Simulation summary

[r²SCAN+rVV10] Pca2₁ Hf0.5Zr0.5O2 with 6.25% Y on cation sites, compensated by vacancies on 1.56% of O sites, zero stress, single Hf15Zr15Y2O63 SQS, homogeneous polarization switching via the tetragonal phase (remark: this method missed its lab check; real films switch at far lower fields): intrinsic coercive field for forward switching, from the steepest slope of the energy path = 10.6 MV/cm, backward-switching intrinsic Ec, from the steepest gradient of the energy–polarization path = 8.5 MV/cm
[LDA] cation–anion codoped Pca2₁ ZrO2 (Gd on 3.12% of cation sites, F on 1.56% of anion sites), fully relaxed, single Zr31GdO63F SQS (remark: not checked against measurements): average ion-clamped dielectric constant ε∞ = 5.44
[RPBE//rev-vdW-DF2] surface reaction CH2CCHCCH* → CHCCHCCH* + H* on the Si-terminated PtSi(011) surface (axes b < a < c): energy barrier for the surface reaction from the adsorbed initial state = 1.74 eV, saddle-point energy with respect to the gaseous reactant = -0.71 eV
[r²SCAN-D4//ωB97X-D3(BJ)] gas-phase dissociative electron attachment e⁻ + SnMe3(NEt2) → SnMe3 + NEt2⁻ (remark: not checked against measurements): 0 K thermochemical limit for the reaction = 1.79 eV
[PBEsol] wurtzite Al0.75Sc0.25N doped with Zn on 18.8% of cation sites and charge-compensated by vacancies on 6.25% of the N sites, fully relaxed, single Al27Sc12Zn9N45 SQS (remark: the same calculation in r2SCAN+rVV10 missed its lab check): electromechanical coupling factor kt² = 19.7 %
[transition-state theory on rev-vdW-DF2//r²SCAN+rVV10] amorphous Al2O3 with 7.2×10¹⁴ OH/cm², MoCl5 adsorbed on a full inhibitor layer of ethanethiol (bound by EtSH + OH* → C2H5S* + H2O; 4.5 per nm²), simulation cell cross-section 1.11 nm² (remark: not checked against measurements; one patch of a glass that a learned potential made; the slab has a lower form; with estimated vibrations): Arrhenius activation energy of molecular desorption at 400 °C = 0.94 eV, log10 of the first-order rate constant for molecular desorption in s⁻¹ at 250 °C = 10.3, log10 of the first-order rate constant for molecular desorption in s⁻¹ at 400 °C = 12.4
[rev-vdW-DF2] WHOCl3 adsorbed on W(110) (remark: some starts fell apart, so it may be short-lived): d_W–O of the adsorbed species = 2.18 Å
[PBEsol] 8-formula-unit perovskite CaTiO3 cell containing 1 Sc and 1 Ta in place of Ti atoms, lowest-energy config. found, stress = 0, SG P1, pseudocubic a ≤ b ≤ c, single domain, 0 K, const. strain (remark: the same calculation in r2SCAN+rVV10 missed its lab check; the cell is polar, so this may be a frozen ferroelectric's response; r2SCAN+rVV10 overestimates undoped CaTiO3's permittivity): minimum principal static relative permittivity = 95.4, second-largest eigenvalue of the total (electronic + ionic) dielectric tensor = 188, largest principal static dielectric constant = 291
[r²SCAN+rVV10] Al_Hf–V_O pair at the 180° (010) DW in polar o-phase HfO2 (Pca2_1), X2^- mode changes sign across the DW, polar layers unshifted (locally Pbca), q = +1, pair at (0, 0, 0) and (0.25, -0.25, 0.25) in the nonpolar reference cell, O_3c site, 1 pair/53 Å² of DW, DW motion by O shifts across the cation plane (remark: not checked against measurements; uncorrected for its images' field, which can attract the wall): energy barrier for the domain wall to step through the defect in the easier direction = 0.978 eV, domain-wall step barrier through the defect, harder direction = 1.079 eV, highest overall energy barrier for domain-wall motion past the defect in the easier direction = 1.141 eV, overall activation energy for the domain wall to cross the defect, harder direction = 1.142 eV
[PBEsol ΔSCF on r²SCAN+rVV10 geometries] clean m-HfO2(-111), N atom (bonded to 2 C and Hf, and to Hf of the surface; one of 2 alike) of intact adsorbed Hf(NEtMe)4, coverage 0.76 × 10¹⁴ cm⁻² (remark: not checked against measurements): binding-energy offset of the N 1s photoemission line from that of N bonded to one Hf and 2 C in Hf(NMeEt)4 gas = 0.00 eV
[HSE06 on r²SCAN geometries] a-InGaZnO (In:Ga:Zn = 4:2:3), O atom (bonded to 2 In, 1 Ga and 2 Zn at 1.96 to 2.50 Å), quenched structure 6, no defects (remark: such values missed their lab check; a learned potential made the glass): ¹⁷O quadrupole coupling constant (C_Q) = -2.36 MHz
[r2SCAN] a-InGaZnO (In:Ga:Zn = 2:1:1), In atom (with a share of the trapped electrons; neighbours O at 2.16, 2.17 and 2.38 Å; nearest metal Zn at 2.71 Å; 5.19 Å from the defect) at interstitial H (charge -1; as a hydroxyl; nearest metals In at 2.5 Å, In at 2.7 Å, Zn at 2.8 Å, Zn at 2.8 Å and In at 2.9 Å) (remark: not checked against measurements; a learned potential made the glass; the structure isn't a minimum in HSE06; metals trap two of the electrons, and in HSE06 such forms are almost never as stable as charge +1; includes a lasting rearrangement of the glass; without the cell's charged background, about 0.2 eV higher per unit of positive charge; with the core hole its sign may differ): ΔEB(In 1s, initial state) with respect to the pristine-film In average = 0.24 eV, initial-state In 1s core-level shift (CLS) from the same atom's binding energy in the pristine structure = 0.60 eV
[ωB97M-V/C-PCM//B3LYP-D4] aqueous-phase reaction of HF2⁻ with GeF3-GeH3 (Ge cluster model) that breaks the Ge-Ge bond, 3 additional explicit H₂O, etchant at 1 mol L⁻¹, associative reaction path (remark: this method missed its lab check): relative Gibbs energy of the pre-reactive complex (25 °C, separated reactants as zero) = 37.3 kJ mol⁻¹, G(first intermediate, adduct) − G(separated reactants) at 25 °C = -9.4 kJ mol⁻¹, Gibbs free energy ΔG at 25 °C of the second transition state, in which the Ge–F bond forms and hydrogen is transferred, referenced to infinitely separated reactants = 0.1 kJ mol⁻¹, relative Gibbs energy of the adduct INT2 (25 °C, separated reactants as zero) = 1.5 kJ mol⁻¹, Gibbs energy of the third transition state relative to the separated reactants (Ge-Ge breaks, 25 °C) = 117.6 kJ/mol, Gibbs energy at 25 °C of the third reaction intermediate (bond broken, new group bonded to the center) minus that of the separated reactants = 100.9 kJ mol⁻¹
[LAK on r²SCAN geometries] amorphous InZnO_x (In/Zn = 1/1), O atom (bonded to 4 In at 2.08 to 2.29 Å), quenched structure 3, no defects (remark: such values missed their lab check; a learned potential made the glass): ¹⁷O quadrupole coupling constant (C_Q) = 1.61 MHz
[PBE0-D3(BJ)//ωB97X-D3(BJ)] gas-phase dissociative electron attachment e⁻ + PhNHMe → C7H8N⁻ (SMILES C[N]c1ccccc1) + H, parent molecule: N-methylaniline (remark: not checked against measurements): 0 K thermochemical limit for the reaction = 2.18 eV
[scalar-relativistic MP2] neutral Mg atom interacting with a neutral Ni atom in vacuum, lowest electronic state found, relative to the separated-atom limit (remark: not checked against measurements): pair interaction energy at an interatomic distance of 0.45 Å = 903.5 eV, pair interaction energy at an interatomic distance of 0.5 Å = 663.3 eV, pair interaction energy at an interatomic distance of 0.6 Å = 381.2 eV, pair interaction energy at an interatomic distance of 0.7 Å = 232.1 eV, pair interaction energy at an interatomic distance of 0.8 Å = 141.7 eV, pair interaction energy at an interatomic distance of 0.9 Å = 84.93 eV
[r²SCAN+rVV10] a 5-atom Ag cluster on TiN(111), with a full layer of NH in the places of the next N, lowest flat-lying form (remark: an idealized termination): closest Ag···Ag contact within the cluster = 2.64 Å, minimum distance to surface H atoms = 2.56 Å, sum of the Bader charges of the cluster atoms = -0.26 e, net spin magnetisation of the cluster by Hirshfeld partitioning = 0.0 μB, adhesion energy relative to the free cluster frozen in its supported geometry (positive = bound) = 1.75 eV
[harmonic transition-state theory on optB88-vdW//rev-vdW-DF2] Mo(321) surface reaction H* + AlBr* → HBr* + Al* (remark: the same calculation in rev-vdW-DF2 missed its lab check on barriers; only an estimate, as no saddle converged): log10 of the forward reaction rate per site in s⁻¹ at unit coverages and 200 °C = -11.6, log10 of the forward reaction rate per site in s⁻¹ at unit coverages and 300 °C = -7.2, log10 of the forward reaction rate per site in s⁻¹ at unit coverages and 400 °C = -4.1, log10 of the site-normalized backward rate constant in s⁻¹ at unit coverages, 300 °C = 12.7
[HSE06] interstitial Pd inside the layer in free-standing monolayer 2H-WSe2 (remark: the same atoms are lower as another defect; not checked against measurements): binding energy of the free neutral atom to the sheet (positive if bound) = -2.38 eV
[ωB97M-V//ωB97X-D3(BJ)] gas-phase dissociative electron attachment e⁻ + GaEtCl2 → GaCl2⁻ + C2H5 (remark: not checked against measurements): 0 K thermochemical limit for the reaction = -0.09 eV
[r²SCAN with half a core hole] underdense amorphous InGaZnO4 of density 5.24 g/cm³, O atom (neighbours Ga at 1.89 Å (which has 4 O), In at 2.03 Å (4 O), Zn at 2.09 Å (4 O); 2.01 Å from the defect) at an O vacancy (charge 0; the missing O was bonded to 1 In, 2 Ga and 1 Zn; nearest metals Zn at 1.7 Å, Ga at 1.8 Å, Ga at 1.9 Å, In at 2.5 Å and Zn at 3.7 Å) (remark: such values missed their lab check; a learned potential made the glass): defect-induced shift of the same atom's O K-edge onset = 0.08 eV, defect-induced shift of the same atom's O K-edge absorption centroid = -0.35 eV
[RPBE//rev-vdW-DF2] the reaction Al(CH3CH(CH2)CH3)2(CH3)* → Al(CH3CH(CH2)CH3)2* + CH3* on Al-terminated Al3Ta(110) (remark: a bond is so stretched that an adsorbate may be little more than its pieces): energy barrier for the surface reaction from the adsorbed initial state = 0.41 eV
[r2SCAN] wurtzite GaN with Li on 12.5% of the cation sites and Si on 25% of the cation sites, stress-free, one quasi-random Ga30Si12Li6N48 cell, single domain (remark: not checked against measurements): C11 = 337 GPa, C12 = 115 GPa, C13 = 87 GPa, C33 = 371 GPa, C44 = 97 GPa
[r²SCAN+rVV10] a free-standing (100) film of 6 cation layers cut from monoclinic (P21/c) Hf0.5Zr0.5O2, Hf and Zr in alternate planes, with 3 H2O taken up on each face per 27 Å² cell (remark: not checked against measurements): mean Bader charge on H2O at the surface with no bonds to cations = 0.00 e
[ωB97M-V//ωB97X-D3(BJ)] reaction OsI3(g) + e⁻ → OsI2⁺(g) + I(g) + 2e⁻ (remark: not checked against measurements): 0 K thermochemical limit for the reaction = 10.69 eV
[HSE06-D3(BJ)//r²SCAN+rVV10] α-cristobalite SiO2(101) with 4.9 single silanols per nm², etch step (*O)2SiF2 + H2O(g) + H2O(g) → (*O)SiF2(OH) + *OH + H2O(g) (H2O breaking the Si-O back bond, with a second H2O as the proton's relay; once the site has reacted with 1 HF), 1.63 nm² cell (remark: the saddle covers only a later part of the step; the saddle covers only part of the step): computed band gap of the thin slab at the transition state, including surface states = 7.60 eV
[PBEsol + harmonic transition-state theory on rescaled r²SCAN geometries and vibrations] nickel monosilicide (space group Pnma, No. 62), interstitial N (N_{i}) diffusion, [010] direction, where diffusivity is lowest (remark: not checked against measurements; one hop wasn't confirmed by a DFT saddle, so a barrier may be higher; reaching this path from the most stable site may cost more): log₁₀ D (D in m²/s) at 100 °C = -20.1, log₁₀ D (D in m²/s) at 400 °C = -13.9, log₁₀ D (D in m²/s) at 800 °C = -11.0, activation energy for diffusion from the Arrhenius slope at 400 °C = 1.03 eV, log₁₀[D₀/(m² s⁻¹)] at 400 °C = -6.2
[r2SCAN] one added water molecule (whole or as two hydroxyls) in amorphous In-Zn oxide (In:Zn = 1:2), at a site beside a void where it rests at charge 0 as two hydroxyls, with O bonded to Zn at 1.95 Å, In at 2.19 Å, Zn at 2.29 Å, and O bonded to Zn at 1.96 Å, Zn at 1.98 Å, Zn at 2.46 Å, Fermi level at the conduction band minimum, against water vapour (remark: a learned potential made the glass; not checked against measurements, and a related check on crystals missed; without dispersion; one site in one model): defect formation energy E^f[X^q] for q = 0 = -0.94 eV
[transition-state theory on rev-vdW-DF2//r²SCAN+rVV10] amorphous Si3N4 with 4.3 NH2 and 4.3 NH per nm², reaction NMe3 → C3H9N* (in which the surface's N-Si bond parts; NMe3 = trimethylamine), 1.16 nm² cell, gas at 10 Pa (remark: this method missed its lab check on sticking probabilities; its edge-sharing tetrahedra may be unusually reactive; one patch of a glass that a learned potential made; other bonds change too; the slab has a lower form): log kb (base 10, backward reaction, s⁻¹) at 250 °C = 2.2
[r²SCAN + T-matrix and Boltzmann transport] zinc-blende GeSi (space group F-43m), P on Ge's site, ordered model, charge +1, no free-carrier scattering, 1e20 defects/cm³ (remark: this method missed its lab check on dopants that give free carriers; the real, disordered material conducts heat much less well): LTC at 300 K with the defect modelled solely by its mass difference ΔM = 95.3 W/(m K), κL (300 K, defect IFC perturbation only) = 116 W/(m K)
[r²SCAN+rVV10] tetragonal (P42/nmc) ZrO2 co-doped with Al on 12.5% and Ti on 6.25% of the cation sites, with compensating vacancies on 3.12% of the O sites, fully relaxed, single Zr26Al4Ti2O62 SQS (remark: this method missed its lab check; the tetragonal cell is distorted, and is tetragonal only on average): mean static dielectric constant at fixed strain = 32.3, lowest principal static κ at fixed strain = 20.1, intermediate principal clamped static permittivity ε^S = 36.9, largest eigenvalue of the static dielectric tensor at fixed strain = 39.7
[r²SCAN ΔSCF on r²SCAN+rVV10 geometries] clean C54 TiSi2(001) surface, surface Si atom (bonded to Si and 4 Ti, and to Hf of the adsorbate; 0.2 Å above the adsorbate-free surface's top heavy atom) beside intact adsorbed HfCp(NMe2)3, coverage 0.64 × 10¹⁴ cm⁻² (remark: its lab check passed, but had no case like this; the thin slab distorts; the surface is metastable, as it has a lower form; partly dissociated, with a bond stretched by over 18%): silicon 2p3/2 electron binding energy below the Fermi level after calibration against a single experimental peak = 98.92 eV, Si 2p3/2 chemical shift referenced to the substrate's own Si 2p3/2 line = -0.05 eV, initial-state component of the Si 2p3/2 binding energy shift with respect to the substrate line = 0.09 eV, final-state term of ΔEB(Si 2p3/2) relative to the substrate peak = -0.14 eV